r²SCAN gives Fe5Mn5Si6 (Amm2, no. 38) a plasma frequency of 3.05 eV, a root-mean-square Fermi velocity of 2.99 ×10⁵ m/s, a figure of merit ρ_0λ of 20.6 ×10⁻¹⁶ Ω m², a minimum plasma frequency of 2.62 eV, a largest intraband plasma frequency of 3.52 eV and a ρλ product along the best axis of 15.8 ×10⁻¹⁶ Ω m². r²SCAN predicts that B6Ni21Sc2 (Fm-3m, no. 225) has a computed bandgap of 0.00 eV. r2SCAN+rVV10 predicts that AuRbTe3Zr (P21/m, no. 11) has a 5s-projected electron count per Te site in the occupied bands of 1.8, an occupied Te 5s band center relative to the valence band maximum of -11.44 eV, a 5p-projected electron count per Te site in the occupied bands of 4.6 and an occupied Te 5p band center relative to the valence band maximum of -2.85 eV. r²SCAN predicts that CoNp2RbS4 (Cmcm, no. 63) has a formation energy of -1.70 eV atom⁻¹.